| formula | space group | case | theory | mean distance to the nearest neighbour [Å] | distance between the film's outermost nuclei [Å] | shortest distance between two atoms [Å] |
|---|---|---|---|---|---|---|
| ytterbium bromide YbBr2 | Pnnm | (110) surface, 9.3 Å film | HSE06 | 2.808 | 8.898 | 2.775 |
| intermetallic Fe7Ir(100) | I4/mmm | 10.1 Å film | r2SCAN | 2.480 | 8.225 | 2.439 |